r²SCAN+rVV10 predicts that the etch step (*O)2Si(CH3)2 + HF(g) + NH3(g) → (*O)2SiF(CH3) + CH4(g) + NH3(g) (HF replacing CH3, with NH3 as the proton's relay) on amorphous SiO2 with 4.1 × 10¹⁴ Si-CH3 groups/cm² (1.45 nm² slab cell, reaction at the Si with starting bonds of 1.64 and 1.65 Å to O and 1.84 and 1.85 Å to C, of which the 1.84 Å one is cleaved) (remark: may include the release of crowding strain; one patch of a glass that a learned potential made; one site of one small amorphous model) has a highest occupied energy level of the slab relative to vacuum after the reaction step and removal of any gaseous product of -7.50 eV, a lowest unoccupied energy level of the slab relative to vacuum after the reaction step and removal of any gaseous product of -1.10 eV and a Δμ⊥ per cell (outward positive, post-step minus pre-step surface, any gas product gone) of 0.03 e Å.
r²SCAN+rVV10 gives the etch step (*Si)2(*SiH)CH + HCl(g) → (*Si)(*SiH)CH2 + *SiCl (HCl breaking the C-Si back bond; C in place of the reacting Si atom) on Si(100)-(2×1):H with one H per dimer atom (1.18 nm² supercell) (remark: its k-points omit Γ, so the gap may be too wide) a position of the slab's highest filled level prior to reaction, with the vacuum level set to zero of -5.20 eV and a pre-reaction lowest unoccupied energy level of the slab with respect to vacuum of -3.55 eV.